First-principles data

We ran r²SCAN on sulfur-site oxygen next to sulfur-site selenium (O(S)–Se(S)) in 2H-molybdenum disulfide (P63/mmc) (polytype 2H, measured unit-cell dimensions, charge q = 0) (remark: such values missed their lab check, which had only other elements) and found that its Mo 3d binding energy shift relative to defect-free bulk in the initial-state approximation (single atom 3.5 Å from the defect centre) is 0.24 eV, its Mo 3d binding energy shift relative to defect-free bulk in the initial-state approximation (single atom 3.6 Å from the defect centre) is -0.05 eV, its initial-state chemical shift of the S 2p binding energy with respect to the defect-free host, averaged over 2 atoms located 4.1 Å from the center of the defect is -0.04 eV, its initial-state chemical shift of the S 2p binding energy with respect to the defect-free host, averaged over 2 atoms located 4.2 Å from the center of the defect is 0.01 eV and its S 2p binding energy shift relative to defect-free bulk in the initial-state approximation (single atom 4.7 Å from the defect centre) is -0.04 eV.